DFT results

* cubic Au (gold) (space group Fm-3m), suspended (111)-oriented film, 1.19 nm in thickness,, 5-layer slab at 300 K, current in the [1-21] direction: r2SCAN (remark: not checked against measurements) ballistic electrical conductance per unit width with a rigid -0.2 eV shift of the Fermi level 12.9 G₀/nm, ballistic electrical conductance per unit width with a rigid -0.1 eV shift of the Fermi level 13.1 G₀/nm, ballistic electrical conductance per unit width with a rigid +0.1 eV shift of the Fermi level 13.2 G₀/nm, ballistic electrical conductance per unit width with a rigid +0.2 eV shift of the Fermi level 13.2 G₀/nm
* hexagonal Ru (ruthenium) (space group P6_3/mmc), suspended (0001)-oriented film, 0.43 nm in thickness,, 2-layer slab at 300 K, current in the [11-20] direction: RPBE on rescaled r²SCAN geometries (remark: not checked against measurements) ballistic electrical conductance per unit width with a rigid -0.2 eV shift of the Fermi level 9.58 G₀/nm, ballistic electrical conductance per unit width with a rigid -0.1 eV shift of the Fermi level 9.72 G₀/nm, ballistic electrical conductance per unit width with a rigid +0.1 eV shift of the Fermi level 9.49 G₀/nm, ballistic electrical conductance per unit width with a rigid +0.2 eV shift of the Fermi level 12.1 G₀/nm
* orthorhombic NiSi (nickel monosilicide) (space group Pnma), suspended (010)-oriented film, 1.84 nm in thickness,, 11 atomic layers thick, top surface covered by an ordered oxygen overlayer at 3.5 atoms nm⁻², T = 300 K, current ∥ [001]: RPBE on rescaled r²SCAN geometries (remark: not checked against measurements) width-normalised Sharvin conductance GSh/W 8.28 G₀/nm, conductance per unit cross-section in the ballistic limit 0.344 ×10¹⁵ S/m², specific ballistic conductance (G/A) divided by its bulk value 0.702, conductivity ratio σ/σ_bulk assuming equal, constant relaxation times 0.410, ballistic conductance normalized to the clean-film value in the same crystallographic direction 0.817
* cubic RhAl (rhodium aluminide) (space group Pm-3m), suspended (110)-oriented film, 0.63 nm in thickness,, 3 atomic layers thick, top surface covered by an ordered fluorine overlayer at 8 atoms nm⁻², T = 300 K, current ∥ [1-10]: RPBE on rescaled r²SCAN geometries (remark: not checked against measurements) ballistic electrical conductance per unit width with a rigid -0.2 eV shift of the Fermi level 3.40 G₀/nm, ballistic electrical conductance per unit width with a rigid -0.1 eV shift of the Fermi level 2.97 G₀/nm, ballistic electrical conductance per unit width with a rigid +0.1 eV shift of the Fermi level 2.98 G₀/nm, ballistic electrical conductance per unit width with a rigid +0.2 eV shift of the Fermi level 2.81 G₀/nm
* WSi2 (space group I4/mmm), free-standing 0.91 nm thick (110) film, 4 atomic layers, 300 K, current along [1-1-1]: r2SCAN (remark: not checked against measurements) ballistic electrical conductance per unit width with a rigid -0.2 eV shift of the Fermi level 8.80 G₀/nm, ballistic electrical conductance per unit width with a rigid -0.1 eV shift of the Fermi level 7.77 G₀/nm, ballistic electrical conductance per unit width with a rigid +0.1 eV shift of the Fermi level 5.03 G₀/nm, ballistic electrical conductance per unit width with a rigid +0.2 eV shift of the Fermi level 3.69 G₀/nm
* MoP (space group P-6m2), free-standing 1.11 nm thick (0001) film, 7 atomic layers, both faces P-terminated, 300 K, current along [11-20]: r2SCAN (remark: not checked against measurements; very sensitive to the Fermi level) ballistic electrical conductance per unit width with a rigid -0.2 eV shift of the Fermi level 8.14 G₀/nm, ballistic electrical conductance per unit width with a rigid -0.1 eV shift of the Fermi level 4.47 G₀/nm, ballistic electrical conductance per unit width with a rigid +0.1 eV shift of the Fermi level 5.67 G₀/nm, ballistic electrical conductance per unit width with a rigid +0.2 eV shift of the Fermi level 8.16 G₀/nm
* cubic Ir (iridium) (space group Fm-3m), suspended (111)-oriented film, 0.67 nm in thickness,, 3 atomic layers thick, top surface covered by an ordered hydrogen overlayer at 7.8 atoms nm⁻², T = 300 K, current ∥ [10-1]: PBEsol + non-self-consistent spin-orbit coupling on rescaled r²SCAN geometries (remark: not checked against measurements) ballistic electrical conductance per unit width with a rigid -0.2 eV shift of the Fermi level 12.6 G₀/nm, ballistic electrical conductance per unit width with a rigid -0.1 eV shift of the Fermi level 12.5 G₀/nm, ballistic electrical conductance per unit width with a rigid +0.1 eV shift of the Fermi level 12.2 G₀/nm, ballistic electrical conductance per unit width with a rigid +0.2 eV shift of the Fermi level 11.9 G₀/nm
* cubic Mo3Al intermetallic (space group Pm-3n), suspended (100)-oriented film, 0.19 nm in thickness,, 1 atomic layer, both faces Al/Mo-terminated, 300 K, current along the less conductive in-plane <100> axis: PBEsol on rescaled r²SCAN geometries (remark: not checked against measurements; functionals differ widely on its moments; very sensitive to the Fermi level) width-normalised Sharvin conductance GSh/W 3.22 G₀/nm, conductance per unit cross-section in the ballistic limit 1.35 ×10¹⁵ S/m², specific ballistic conductance (G/A) divided by its bulk value 2.43, conductivity ratio σ/σ_bulk assuming equal, constant relaxation times 2.40, relative contribution of the higher-conductance spin channel to the ballistic conductance 50 %
* cubic RuAl (ruthenium aluminide) (space group Pm-3m), suspended (110)-oriented film, 1.05 nm in thickness,, 5 atomic layers thick, top surface covered by an ordered oxygen overlayer at 7.9 atoms nm⁻², T = 300 K, current ∥ [1-10]: RPBE on rescaled r²SCAN geometries (remark: not checked against measurements; functionals differ widely on its moments) ballistic electrical conductance per unit width with a rigid -0.2 eV shift of the Fermi level 11.2 G₀/nm, ballistic electrical conductance per unit width with a rigid -0.1 eV shift of the Fermi level 10.8 G₀/nm, ballistic electrical conductance per unit width with a rigid +0.1 eV shift of the Fermi level 9.38 G₀/nm, ballistic electrical conductance per unit width with a rigid +0.2 eV shift of the Fermi level 7.82 G₀/nm
* cubic Co (cobalt) (space group Fm-3m), suspended (110)-oriented film, 0.73 nm in thickness,, 6-layer slab at 300 K, current in the [001] direction: r²SCAN on rescaled PBEsol geometries (remark: not checked against measurements) ballistic electrical conductance per unit width with a rigid -0.2 eV shift of the Fermi level 10.3 G₀/nm, ballistic electrical conductance per unit width with a rigid -0.1 eV shift of the Fermi level 10.2 G₀/nm, ballistic electrical conductance per unit width with a rigid +0.1 eV shift of the Fermi level 12.0 G₀/nm, ballistic electrical conductance per unit width with a rigid +0.2 eV shift of the Fermi level 12.4 G₀/nm
* cubic CoSi2 (cobalt disilicide) (space group Fm-3m), suspended (111)-oriented film, 1.12 nm in thickness,, 11 atomic layers, symmetric Si termination, as-cut d12 = 1.53 Å to the subsurface Si layer, T = 300 K, I ∥ [1-21]: PBEsol on rescaled r²SCAN geometries (remark: not checked against measurements) width-normalised Sharvin conductance GSh/W 10.9 G₀/nm, conductance per unit cross-section in the ballistic limit 0.753 ×10¹⁵ S/m², specific ballistic conductance (G/A) divided by its bulk value 0.919, conductivity ratio σ/σ_bulk assuming equal, constant relaxation times 0.621
* Rh (space group Fm-3m), free-standing 0.67 nm thick (110) film, 5 atomic layers, 300 K, current along [001]: PBEsol on rescaled r²SCAN geometries (remark: not checked against measurements; functionals differ widely on its moments) width-normalised Sharvin conductance GSh/W 13.6 G₀/nm, conductance per unit cross-section in the ballistic limit 1.58 ×10¹⁵ S/m², specific ballistic conductance (G/A) divided by its bulk value 0.659, conductivity ratio σ/σ_bulk assuming equal, constant relaxation times 0.345
* orthorhombic TiSi2 (titanium disilicide) (space group Fddd), suspended (001)-oriented film, 1.7 nm in thickness,, a < b < c setting, 8 atomic layers thick, ordered O adlayer on the top surface at 5.1 atoms/nm², T = 300 K, transport along [1-10]: r2SCAN (remark: not checked against measurements) width-normalised Sharvin conductance GSh/W 9.52 G₀/nm, conductance per unit cross-section in the ballistic limit 0.433 ×10¹⁵ S/m², specific ballistic conductance (G/A) divided by its bulk value 0.695, conductivity ratio σ/σ_bulk assuming equal, constant relaxation times 0.451, ballistic conductance normalized to the clean-film value in the same crystallographic direction 0.929
* cubic TiN (titanium nitride) (space group Fm-3m), suspended (111)-oriented film, 0.37 nm in thickness,, conduction along [1-21] at 300 K, 3 layers of atoms, each face ending in titanium: r2SCAN (remark: not checked against measurements; magnetic here, unlike the bulk, perhaps spuriously) ballistic electrical conductance per unit width with a rigid -0.2 eV shift of the Fermi level 3.16 G₀/nm, ballistic electrical conductance per unit width with a rigid -0.1 eV shift of the Fermi level 5.22 G₀/nm, ballistic electrical conductance per unit width with a rigid +0.1 eV shift of the Fermi level 5.14 G₀/nm, ballistic electrical conductance per unit width with a rigid +0.2 eV shift of the Fermi level 5.74 G₀/nm
* W (space group Im-3m), free-standing 0.45 nm thick (110) film, 2 atomic layers, 300 K, current along [001]: RPBE on rescaled r²SCAN geometries (remark: not checked against measurements) ballistic electrical conductance per unit width with a rigid -0.2 eV shift of the Fermi level 8.37 G₀/nm, ballistic electrical conductance per unit width with a rigid -0.1 eV shift of the Fermi level 8.79 G₀/nm, ballistic electrical conductance per unit width with a rigid +0.1 eV shift of the Fermi level 8.89 G₀/nm, ballistic electrical conductance per unit width with a rigid +0.2 eV shift of the Fermi level 8.90 G₀/nm
* tetragonal MoSi2 (molybdenum disilicide) (space group I4/mmm), suspended (110)-oriented film, 1.13 nm in thickness,, 5 atomic layers thick, top surface covered by an ordered oxygen overlayer at 5.6 atoms nm⁻², T = 300 K, current ∥ [1-1-1]: RPBE on rescaled r²SCAN geometries (remark: not checked against measurements) ballistic electrical conductance per unit width with a rigid -0.2 eV shift of the Fermi level 4.03 G₀/nm, ballistic electrical conductance per unit width with a rigid -0.1 eV shift of the Fermi level 3.06 G₀/nm, ballistic electrical conductance per unit width with a rigid +0.1 eV shift of the Fermi level 5.29 G₀/nm, ballistic electrical conductance per unit width with a rigid +0.2 eV shift of the Fermi level 5.82 G₀/nm
* cubic Mo (molybdenum) (space group Im-3m), suspended (110)-oriented film, 1.12 nm in thickness,, 5 atomic layers thick, top surface covered by an ordered fluorine overlayer at 7.1 atoms nm⁻², T = 300 K, current ∥ [1-1-1]: PBEsol on rescaled r²SCAN geometries (remark: not checked against measurements) width-normalised Sharvin conductance GSh/W 15.6 G₀/nm, conductance per unit cross-section in the ballistic limit 1.09 ×10¹⁵ S/m², specific ballistic conductance (G/A) divided by its bulk value 0.844, conductivity ratio σ/σ_bulk assuming equal, constant relaxation times 0.578, ballistic conductance normalized to the clean-film value in the same crystallographic direction 0.766
* cubic Cu (copper) (space group Fm-3m), suspended (111)-oriented film, 1.24 nm in thickness,, 6 atomic layers thick, top surface covered by an ordered oxygen overlayer at 9 atoms nm⁻², T = 300 K, current ∥ [10-1]: RPBE on rescaled r²SCAN geometries (remark: not checked against measurements; functionals differ widely on its moments) width-normalised Sharvin conductance GSh/W 11.9 G₀/nm, conductance per unit cross-section in the ballistic limit 0.723 ×10¹⁵ S/m², specific ballistic conductance (G/A) divided by its bulk value 0.646, conductivity ratio σ/σ_bulk assuming equal, constant relaxation times 0.443, ballistic conductance normalized to the clean-film value in the same crystallographic direction 0.633
* hexagonal Os (osmium) (space group P6_3/mmc), suspended (0001)-oriented film, 0.22 nm in thickness,, 1 monolayer, 300 K, transport along [11-20]: r2SCAN (remark: not checked against measurements; the relaxation wasn't fully converged; magnetic here, unlike the bulk, perhaps spuriously; functionals differ widely on its moments; a lower magnetic state may have been missed) width-normalised Sharvin conductance GSh/W 9.19 G₀/nm, conductance per unit cross-section in the ballistic limit 3.30 ×10¹⁵ S/m², specific ballistic conductance (G/A) divided by its bulk value 2.81, conductivity ratio σ/σ_bulk assuming equal, constant relaxation times 3.31, relative contribution of the majority spin channel to the total ballistic conductance 43 %
* cubic Ta (tantalum) (space group Im-3m), suspended (110)-oriented film, 0.94 nm in thickness,, 4-layer slab at 300 K, current in the [1-1-1] direction: RPBE on rescaled r²SCAN geometries (remark: not checked against measurements) width-normalised Sharvin conductance GSh/W 15.3 G₀/nm, conductance per unit cross-section in the ballistic limit 1.25 ×10¹⁵ S/m², specific ballistic conductance (G/A) divided by its bulk value 0.743, conductivity ratio σ/σ_bulk assuming equal, constant relaxation times 0.610
* hexagonal Pd2Si (palladium silicide) (space group P-62m), suspended (0001)-oriented film, 0.19 nm in thickness,, 1 atomic layer, both faces Pd/Si-terminated and cut 1.75 Å above the next Pd/Si layer, 300 K, current along [1-100]: r2SCAN (remark: not checked against measurements) ballistic electrical conductance per unit width with a rigid -0.2 eV shift of the Fermi level 2.65 G₀/nm, ballistic electrical conductance per unit width with a rigid -0.1 eV shift of the Fermi level 2.77 G₀/nm, ballistic electrical conductance per unit width with a rigid +0.1 eV shift of the Fermi level 3.30 G₀/nm, ballistic electrical conductance per unit width with a rigid +0.2 eV shift of the Fermi level 3.93 G₀/nm
* hexagonal WC (tungsten carbide) (space group P-6m2), suspended (0001)-oriented film, 0.99 nm in thickness,, conduction along [1-100] at 300 K, 7 layers of atoms, each face ending in tungsten: PBEsol + non-self-consistent spin-orbit coupling on rescaled r²SCAN geometries (remark: not checked against measurements) ballistic electrical conductance per unit width with a rigid -0.2 eV shift of the Fermi level 6.96 G₀/nm, ballistic electrical conductance per unit width with a rigid -0.1 eV shift of the Fermi level 6.97 G₀/nm, ballistic electrical conductance per unit width with a rigid +0.1 eV shift of the Fermi level 6.56 G₀/nm, ballistic electrical conductance per unit width with a rigid +0.2 eV shift of the Fermi level 6.08 G₀/nm
* cubic CoSi (cobalt monosilicide) (space group P2_13), suspended (100)-oriented film, 0.22 nm in thickness,, 4 atomic layers, both surfaces Co/Si-terminated and cut 0.87 Å above the next Co/Si plane, T = 300 K, transport along the lower-conductivity in-plane <100> direction: PBEsol on rescaled r²SCAN geometries (remark: not checked against measurements; the relaxation wasn't fully converged; functionals differ widely on its moments) width-normalised Sharvin conductance GSh/W 3.05 G₀/nm, conductance per unit cross-section in the ballistic limit 1.08 ×10¹⁵ S/m², specific ballistic conductance (G/A) divided by its bulk value 14.2, conductivity ratio σ/σ_bulk assuming equal, constant relaxation times 34.6, relative contribution of the majority spin channel to the total ballistic conductance 44 %
* TaN (space group P-6m2), free-standing 2.16 nm thick (0001) film, 15 atomic layers, both faces Ta-terminated, 300 K, current along [11-20]: PBEsol on rescaled r²SCAN geometries (remark: not checked against measurements; functionals differ widely on its moments) width-normalised Sharvin conductance GSh/W 9.06 G₀/nm, conductance per unit cross-section in the ballistic limit 0.326 ×10¹⁵ S/m², specific ballistic conductance (G/A) divided by its bulk value 7.02, conductivity ratio σ/σ_bulk assuming equal, constant relaxation times 6.45